crystal; space group; method; remark; E_f [eV atom⁻¹]; measured
tetragonal Sc₄ZrRu₅; P4/mmm; AM05; doubtful: it includes the strain energy of another functional's geometry; -0.52; -
trigonal AuPd₂InSn₂; P3̄m1; optPBE-vdW; doubtful: it includes the strain energy of another functional's geometry; -0.24; -
cubic RhCoZnSn; F4̄3m; SevenNet-0 (machine-learned potential); -; -0.25; -
monoclinic Nb₃VB₄; Cm; PET-MAD-S 1.6 (machine-learned potential); -; -0.83; -
Au2GaSn2; Cmc21; r2SCAN+rVV10; -; -0.10; -
Ba4H4Se4I3Br; Cm; PBEsol; -; -1.29; -
AlOCl; Pca21; rMS-RPBEl; doubtful: it includes the strain energy of another functional's geometry; -2.27; AlOCl (orthorhombic): formation enthalpy -793.3 kJ/mol (298 K)
cubic Fr₂KYBr₆; Fm3̄m; HSE06; -; -2.07; -
Sr2RhPtN; P4/mmm; PBEsol; -; -0.58; -
tetragonal Ta₄Pt₂CoNiCu₄Al₄; I4̄2m; r2SCAN; -; -0.36; -
La3LuCo2Sn5; Cm; PET-OMat-S (machine-learned potential); -; -0.59; -
monoclinic Ga₆P₅Sb; Cm; MACE-MPA-0+D3(BJ) (machine-learned potential); -; -0.22; -
trigonal La₃BiSe₂; P3̄m1; SevenNet-l3i5 (machine-learned potential); -; -1.70; -
tetragonal Hf₄TaNb₃N₄; I4mm; r2SCAN; -; -1.23; -
monoclinic CoNi₂; C2/c; r2SCAN+rVV10; doubtful: it includes the strain energy of another functional's geometry; -0.01; -
hexagonal Ta₂RuN₃; P6̄2m; WC; doubtful: it includes the strain energy of another functional's geometry; -1.08; -
monoclinic Co₃NiB₄; Cm; MACE-MPA-0 (machine-learned potential); -; -0.31; -
orthorhombic Rh₈FeCo; Cmmm; MACE-MPA-0 (machine-learned potential); -; 0.01; -
tetragonal Ra₂MgF₆; I4/mmm; HSE06; -; -3.83; -
monoclinic BaTa₂Se₃S₃; Cm; LDA; doubtful: it includes the strain energy of another functional's geometry; -1.05; -
trigonal Mg₂Pd₃Sb; P3̄m1; HSE06; doubtful: it includes the strain energy of another functional's geometry; -0.84; -
trigonal In₃PAs₂; P3̄m1; HSE06; doubtful: it includes the strain energy of another functional's geometry; -0.06; -
Fe3Co2NiGe3; Amm2; PBEsol; -; -0.14; -
monoclinic SnGeS₃; P2₁/c; r2SCAN; doubtful: it includes the strain energy of another functional's geometry; -0.45; -